Calculated properties

Task: estimate the PBEsol result for a neutral Al vacancy defect (site 3 of 3) in Al₃Co₄Sc in P4/mmm (32-atom host supercell, chemical potentials taken from the elemental phases).
Answer: energy of formation 3.7 eV

Q: What does HSE06 give for a neutral N vacancy defect (site 4 of 6) in NbTi₃Zr₂N₆ in Pmm2 (48-atom host supercell, chemical potentials taken from the elemental phases) (remark: doubtful: it includes the strain energy of another functional's geometry)?
A: The energy of formation is 2.4 eV.

Task: estimate the SCAN result for a neutral As-on-S antisite (next to 2 As and 1 In) in a sheet of InAsS₃ (20-atom host supercell, chemical potentials taken from the elemental phases) (remark: doubtful: it includes the strain energy of another functional's geometry).
Answer: energy of formation 1.3 eV

Task: estimate the PBEsol result for a neutral Sc-on-Co antisite in SnCoSc₂O₆ in R3 (40-atom host supercell, chemical potentials taken from the elemental phases).
Answer: energy of formation -6.5 eV